Task: estimate the r2SCAN result for substitutional La at the Si site near the interface between SiO$_{2}$ and the polar faces of 4H-SiC (3.0 Å into the amorphous SiO2 from interface 2, the C face, (000-1), of 4H-SiC against SiO2, at a site bonded to 1 C + 3 O) (remark: one site in one model; shallow levels aren't counted; includes a wider rearrangement of the stack).
Answer: most stable defect charge state at the valence-band edge of 4H-SiC 1 e and stable charge state for E$_{F}$ at the 4H-SiC conduction band minimum -1 e